First-principles data

Formula & Case & Method & Remark & Ge 3d5/2 binding energy (referenced to the vacuum level of the adsorbate-free surface, calibrated to one measured line) [eV] & XPS chemical shift of Ge 3d5/2 from the substrate component [eV] & Initial-state Ge 3d5/2 chemical shift referenced to the substrate signal [eV] & Final-state relaxation term in BE(Ge 3d5/2) − BE(substrate Ge 3d5/2) [eV] \\
\hline
pristine p(2×2)-reconstructed Ge(100) with buckled dimers & surface Ge atom (bonded to 3 Ge, and to C of the adsorbate; 0.5 Å below the adsorbate-free surface's top heavy atom; one of 2 alike) beside intact adsorbed C2H4, areal coverage of 0.78 per square nanometer & r²SCAN ΔSCF on r²SCAN+rVV10 geometries & a 3p hole stands in for the 3d one & 33.48 & -0.32 & -0.39 & 0.07 \\